{"formula": "gaseous MnCp(C2H4)(CO)2", "case": "name: dicarbonyl(cyclopentadienyl)(ethylene)manganese", "xc": "r²SCAN-D4//ωB97X-D3(BJ)", "remark": "not checked against measurements", "vertical IE [eV]": 7.37, "negative-ion vertical detachment energy (ion made up of loosely held fragments) [eV]": 1.88}
{"formula": "Mo(C₆H₆)(CO)(ads) → Mo(CO)(ads) + C₆H₆(ads) on Mo(110)", "xc": "harmonic transition-state theory on rev-vdW-DF2", "remark": "this method missed its lab check on barriers; an adsorbate's ring lies on the surface, and has nearly left its metal; close to its periodic image, so may depend on the cell's size", "log10(k_f/s⁻¹) at 200 °C": 5.1, "log10(k_f/s⁻¹) at 300 °C": 6.5, "log10(k_f/s⁻¹) at 400 °C": 7.5}
{"formula": "amorphous oxide of In and Ga in the atomic ratio 1:2", "case": "O atom (bonded to 3 Ga; 2.86 Å from the defect) at an O vacancy (charge +2; the missing O was bonded to 2 Ga; nearest metals Ga at 2.2 Å, Ga at 2.7 Å, Ga at 2.9 Å, In at 3.4 Å and In at 3.5 Å)", "xc": "r2SCAN meta-GGA", "remark": "such values missed their lab check; a learned potential made the glass", "¹⁷O quadrupole coupling constant (C_Q) [MHz]": 6.41, "EFG tensor asymmetry": 0.57}
{"formula": "SiHI₃(ads) on HfSi(210) (Si-term., b < c < a)", "xc": "RPBE//rev-vdW-DF2", "remark": "the same calculation in rev-vdW-DF2 missed its lab check on binding energies; an adsorbate has partly split; some starts fell apart, so it may be short-lived", "Gibbs adsorption energy within the harmonic approximation at 200 °C and 10 Pa [eV]": 0.37, "Gibbs adsorption energy within the harmonic approximation at 300 °C and 10 Pa [eV]": 0.64, "Gibbs adsorption energy within the harmonic approximation at 400 °C and 10 Pa [eV]": 0.90}